Computed values

1. Zr3MoN4 (Cmmm): DFT (PBEsol) longest distance from N to its first shell of neighbours 2.261 Å
2. YSc4GaN6 (Cm), (100) plane strained biaxially by -0.5%: r2SCAN meta-GGA longest distance from N to its first shell of neighbours 2.562 Å, strain normal to the (100) plane 0.246 %
3. SnGeSi4N8 (Pm), uniaxially strained by +3% along [001]: DFT (PBEsol) longest distance from N to its first shell of neighbours 2.006 Å, mean transverse strain -0.766 %
4. Ga3AlN2P2 (Cmm2): DFT (PBEsol) longest distance from N to its first shell of neighbours 2.050 Å
5. AlB3N4 (Amm2), P = 0.5 GPa: rVV10 longest distance from N to its first shell of neighbours 1.669 Å, change in volume -1.358 %
6. Y3ScIn2N6 (Pmmm), (001) plane strained biaxially by +2%: r2SCAN meta-GGA longest distance from N to its first shell of neighbours 2.447 Å, strain normal to the (001) plane -0.984 %
7. B3N2P (Imm2), uniaxially strained by +1.6% along [100]: r2SCAN meta-GGA longest distance from N to its first shell of neighbours 1.687 Å, mean transverse strain -0.171 %
8. YSc4N5 (Immm), (001) plane strained biaxially by +1.5%: DFT (PBE) longest distance from N to its first shell of neighbours 2.384 Å, strain normal to the (001) plane -0.659 %